[HSE06 on r²SCAN geometries] amorphous In-Ga oxide (In:Ga = 1:1), In atom (with a share of the trapped electrons; neighbours O at 2.15 and 2.26 Å; nearest metal Ga at 2.87 Å; 3.63 Å from the defect) at an O vacancy holding one H (charge -1; as H on metal; the missing O was bonded to 3 In; nearest metals In at 1.6 Å, In at 2.1 Å, Ga at 3.1 Å, In at 3.5 Å and In at 3.6 Å) (remark: such values missed their lab check, which had only other elements; a learned potential made the glass; it may ionize in a larger cell; metals trap two of the electrons, and in HSE06 such forms are almost never as stable as charge +1): quadrupole coupling constant C_Q of ¹¹⁵In = -410 MHz, asymmetry ηQ of the quadrupole coupling tensor = 0.66
[r²SCAN+rVV10] bare Si(100), with buckled dimers (p(2×2)), reaction SiH4 → SiH3* + H*, 1.18 nm² cell: length of the new Si-Si bond in the product = 2.35 Å, product-state length of the newly formed H–Si bond = 1.49 Å